r²SCAN+rVV10 gives KGaPH (P3m1) a volumetric mass density of 2.99 g/cm³, a signed distance to the hull of all other phases (positive above) of -41 meV atom⁻¹ and a cohesive energy of 2.96 eV per atom. r²SCAN+DMFT at 600 K with no U on the anions, paramagnetic, from the conductivity under 0.5 eV predicts that HfV2O6 (#60) (double counting: following, bands: r2scan, kelvin: 600, wavelength: 633) (remark: as a metal, which may be false) has a DMFT plasma energy from the partial conductivity sum rule with a cutoff of 0.5 eV of 1.23 eV. DFT-r2SCAN gives the (10-11) surface of Ho2RuZn3 (#166) a surface energy γ of 1.4 J m⁻². r²SCAN, with independent particles predicts that LaCu3 (#63) has an Im(ñ) of the film at 365 nm of 2.51 and an index of refraction of the film at 365 nm of 1.90. AMSET without the carriers' screening of phonons (r²SCAN's bands fitted to HSE06's, with spin-orbit coupling) gives ordered BeTe0.75Se0.25 (#215) (temperature: 300, bands: hse06, carriers: electrons, doping: 19) an AMSET thermopower at n = 10¹⁹ cm⁻³ and T = 300 K of -251 μV K⁻¹, a maximum n-type power factor at 300 K (AMSET) of 14.3 μW/(cm K²), an AMSET-calculated best-axis power factor (PF) at 300 K, maximized over electron concentration of 14.3 μW/(cm K²), an AMSET n-type PF_best/PF_worst at 300 K and the optimal doping for the best axis of 1.0 and a zT_max (n-type, 300 K, assumed κ_lat) of 0.33. Ziman's formula (on r²SCAN's electron-phonon coupling, with PBEsol's spin-orbit correction) gives Ti3W2MoB4 (#38) a temperature coefficient of the phonon-limited resistivity at 300 K of 0.460 % per K. DD-r²SCANH with spin-orbit coupling predicts that ordered Ga0.25Al0.75As (#215) has a DD-r2SCANH minimum direct gap minus fundamental gap of 0.17 eV. DFT-r2SCAN gives the (112) surface of Ti5AlSb2 (I4/mcm) a WF of 3.8 eV. DFT-r2SCAN predicts that RuZn (#187) has a bulk modulus of 196 GPa. HSE06 with spin-orbit coupling predicts that zircon-type ThGeO4 has a calculated VBM–CBM gap of 5.7 eV. HSEsol gives Tl3TaSe4 (I-43m) a calculated VBM–CBM gap of 2.7 eV. DFT-r2SCAN predicts that Ho2MgGe2 (#127) (remark: 4f levels left out) has a calculated VBM–CBM gap of 0.0 eV.